| Formula | Case | Method | ¹⁴N principal hyperfine coupling constant (smallest in magnitude) [MHz] | Principal component of A(¹⁴N) with the second-largest magnitude [MHz] | Largest-magnitude principal value of the ¹⁴N hyperfine tensor [MHz] | Core polarisation term of the ¹⁴N isotropic HFCC [MHz] |
|---|---|---|---|---|---|---|
| 2H-AlN | Ge_Al–Be_Al center, charge +1, spin 1/2, about C1 symmetry, nucleus: N with 3 Al at 1.88 to 1.89 Å, with the most spin | HSE06 | -13.1 | -13.1 | 92.9 | -35.1 |
| hexagonal BN | C_N–C_B center, at the measured lattice, charge +1, spin 1/2, about C2v symmetry, nucleus: N with 3 B at 1.43 to 1.46 Å, 2.57 Å from the atom with the most spin, mean of 2 alike | HSE06 | -0.37 | -0.81 | 3.75 | -1.50 |